Simulation summary

Q: What does DD-RSH-CAM give for germanium-site strontium in ordered Ge$_{0.25}$Si$_{0.75}$ in P$\bar{4}$m2, No. 115 (ordered alloy)?
A: The minimum Sr–Si interatomic distance in charge state +1 is 2.91 Å, the off-centre displacement of the Sr atom at charge +1 is 1.13 Å, the minimum Sr–Si interatomic distance in charge state 0 is 2.96 Å, the off-centre displacement of the Sr atom at charge 0 is 1.11 Å, the minimum Sr–Si interatomic distance in charge state -1 is 3.01 Å and the off-centre displacement of the Sr atom at charge -1 is 1.10 Å.